MgAg14Sb (Amm2); r²SCAN; 4d-projected local density of states at the Fermi level per eV per silver atom: 0.035; 5s-projected local density of states at the Fermi level per eV per antimony atom: 0.047; 5p-projected local density of states at the Fermi level per eV per antimony atom: 0.44
Rh2PdNa2Se6 (C2/m); r²SCAN; electron effective mass: 0.52 m0
C9H7BrCl3N3 (P21); r2SCAN+rVV10; electron effective mass along the a axis: 1.1 m0; electron effective mass along [010]: 6.0 m0; electron effective mass perpendicular to the ab plane: 20 m0
LaIn2SnTe4 (P2/m); r2SCAN+rVV10; 5s-projected local density of states at the Fermi level per eV per tellurium atom: 0.025; 5p-projected local density of states at the Fermi level per eV per tellurium atom: 0.39
ordered NbSI0.5Br0.5 (Imm2); r2SCAN+rVV10; number of 4d electrons per niobium atom in filled states: 4.1; VBM-referenced center of mass of the occupied Nb 4d partial DOS: -2.90 eV; number of 3p electrons per sulfur atom in filled states: 4.3; VBM-referenced center of mass of the occupied S 3p partial DOS: -3.71 eV; number of 5p electrons per iodine atom in filled states: 5.2; VBM-referenced center of mass of the occupied I 5p partial DOS: -3.20 eV
Co5Ba2P4 (C2/m); r²SCAN; 46 component of the elastic stiffness tensor in Voigt notation: -9.7 GPa
HfGa2Ge (I4/mmm); r²SCAN; width of the photon-energy range with hyperbolic dispersion: 0.00 eV; interband ε2 averaged over 800–2500 nm: 35
V5Ti (Cmmm); r²SCAN; 3d-projected local density of states at the Fermi level per eV per titanium atom: 1.03; 3d-projected local density of states at the Fermi level per eV per vanadium atom: 1.20
BiZnZr6 (Pm-3); r²SCAN; mean Zr Bader volume: 20.2 Å3; mean Zn Bader volume: 23.7 Å3; mean Bi Bader volume: 30.9 Å3
Sr2MgIn3Al4 (P-4m2); r²SCAN; mean Sr Bader volume: 21.0 Å3; mean Mg Bader volume: 8.3 Å3; mean In Bader volume: 34.8 Å3; mean Al Bader volume: 24.0 Å3
CrBiBO5 (C2/c); r2SCAN+U; ρλ along the worst axis: 300 ×10⁻¹⁶ Ω m²; spin polarisation of the current: 100 %
AlEuBa2O5 (P21); r2SCAN shifted to the HSE06 gap; energy at which direct absorption first reaches 1 per micrometre: 3.58 eV; calculated offset of the absorption onset above the band gap: 0.01 eV; energy at which direct absorption first reaches 10 per micrometre: 3.60 eV; α_direct at λ = 589 nm: 0.00 per μm; η_max of an ideal 0.5 μm thick solar cell (direct transitions only): 0.9 %